Sr3AlAs3 (Cmce), -4.5% uniaxial strain along [100]
functional: GGA-PBE
me*: 0.47 mₑ

Ge3Si (P-4m2), +2% uniaxial strain along [001], other dimensions held
functional: GGA-PBEsol
frequency of the lowest Γ-point optical mode (negative values denote imaginary frequencies): 84.57 cm^-1

HfZrO4 (HZO) (P2_1/c)
functional: PET-OMAD-S (machine-learned potential)
V/N: 12.5 Å³ per atom

LiGd2ZnIn2 (P-6m2)
functional: GGA-PBE
electronic density of states near the Fermi level (within about 0.2 eV): 0.735 states/eV per atom
spin polarisation of the electronic states near the Fermi level: -18.16 %
largest on-site spin moment: 6.922 Bohr magnetons

ScYAlN3 (I4mm)
functional: GGA-PBEsol
remark: doubtful: the gap is so narrow that the bands may be inverted
hole effective mass mh* harmonically averaged over directions: 0.385 mₑ

WMoC (Pnc2)
functional: GGA-PBEsol
V/N: 12.3 Å³ per atom

SrCa3Hg2Sn2 (P-4m2), +3% uniaxial strain along [001]
functional: LDA (VWN)
remark: doubtful: the gap is so narrow that the bands may be crossed or inverted
calculated band gap: 0.09 eV

MnFeNi2 (Pmmm), +2% biaxial strain in the (001) plane, other dimensions held
functional: GGA-PBEsol
electronic density of states near the Fermi level (within about 0.4 eV): 0.952 states/eV per atom
largest on-site spin moment: 2.886 Bohr magnetons
energy difference ΔE with respect to the unstrained lattice: 12.07 meV per atom
average in-plane normal stress (+ tensile, − compressive): 8.930 GPa

Hf4Nb2CN5 (P-3m1)
functional: PW91
remark: doubtful: it includes the strain energy of another functional's geometry
formation energy per atom: -1.55 eV atom⁻¹

TiPbPBr, nanosheet, on the lattice of ZrPbPBr
functional: GGA-PBEsol
⟨dNN⟩: 2.580 Å
vertical height h between the lowest and highest atoms: 6.883 Å
average distance from the Ti site to its 5 nearest neighbors: 2.563 Å

Cu2InScO4 (P2/m), on the lattice of Cu2InAlO4
functional: GGA-PBEsol
frequency of the lowest Γ-point optical mode (negative values denote imaginary frequencies): -35.13 cm^-1
orientationally averaged electronic relative permittivity εr,∞: 5.917
polarization-averaged long-wavelength refractive index: 2.432

corundum-type Mg4Ta2O9 (P-3c1), -1.2% biaxial strain in the (11-20) plane
functional: r²SCAN
energy difference ΔE with respect to the unstrained lattice: 3.326 meV per atom
average in-plane normal stress (+ tensile, − compressive): -3.901 GPa

CoNi4Si10 (Immm), -1% biaxial strain in the (010) plane
functional: GGA-PBEsol
V/N: 12.8 Å³ per atom

ZrZnP (P-62m)
functional: revTPSS
remark: doubtful: it includes the strain energy of another functional's geometry
formation energy per atom: -0.70 eV atom⁻¹

HfNiGe (F-43m), +2% biaxial strain in the (001) plane
functional: GW (G0W0@PBE)
calculated minimum direct energy gap: 1.861 eV

TiMoN2 (P3m1)
functional: PET-MAD-S 1.6 (machine-learned potential)
remark: without LO-TO splitting
maximum zone-center phonon frequency (no LO-TO splitting): 702 cm^-1

CuBiSeCl2 (Cmcm)
functional: MS2
me*: 0.38 mₑ

Pt2Co2GeSi3 (Pm), -2.4% biaxial strain in the (001) plane
functional: GGA-PBEsol
electronic density of states near the Fermi level (within about 0.2 eV): 0.211 states/eV per atom
average in-plane normal stress (+ tensile, − compressive): -8.837 GPa

Bi4P2Te5Se (P3m1)
functional: optB88-vdW
V/N: 31.2 Å³ per atom

ScZnGaO4 (R3m), on the lattice of ScZnAlO4
functional: GGA-PBEsol
⟨dNN⟩: 1.933 Å
average distance from the Ga site to its 5 nearest neighbors: 1.891 Å

ZrGe3O8 (Cmmm)
functional: rigid-ion Morse (force field)
V/N: 10.2 Å³ per atom

Cd2SnMgO4 (Pmm2), +1.6% biaxial strain in the (001) plane
functional: rev-vdW-DF2
calculated minimum direct energy gap: 1.687 eV

Sn2ZnO3 (C2/m)
functional: r²SCAN
formation energy per atom: -1.37 eV atom⁻¹

LiCNS (P6_3mc)
functional: GGA-PBE
formation energy per atom: -0.39 eV atom⁻¹

Sb2SSeTe (R3m), -1.5% biaxial strain in the (0001) plane
functional: r²SCAN+rVV10
V/N: 27.5 Å³ per atom

α-alane (aluminum hydride), -0.8% biaxial strain in the (0001) plane
functional: r²SCAN
frequency of the lowest Γ-point optical mode (negative values denote imaginary frequencies): 329.9 cm^-1

Ag2Ga (P-62m)
functional: GGA-PBEsol
cell length a: 7.650 Å
c: 2.886 Å
crystallographic density Dx: 9.720 g cm⁻³
⟨dNN⟩: 2.708 Å

GeO2 (germanium dioxide) (I4_1/amd)
functional: GGA-PBE
frequency of the lowest Γ-point optical mode (negative values denote imaginary frequencies): 187.2 cm^-1

Fe3Ni5 (Pmm2), -0.5% biaxial strain in the (001) plane
functional: MEAM (force field)
energy difference ΔE with respect to the unstrained lattice: 0.517 meV per atom
average in-plane normal stress (+ tensile, − compressive): -1.460 GPa

WMo3S8 (Pmm2), +1.2% biaxial strain in the (010) plane
functional: GFN1-xTB (tight binding)
remark: doubtful: it relaxed to a cell whose proportions differ from the given one's by over 8%
V/N: 17.9 Å³ per atom

CaScMn2O6 (Pmn2_1)
functional: r²SCAN
largest on-site spin moment: 3.400 Bohr magnetons

KLaZr2O6 (Amm2), at 4 GPa
functional: PBE0
calculated band gap: 5.52 eV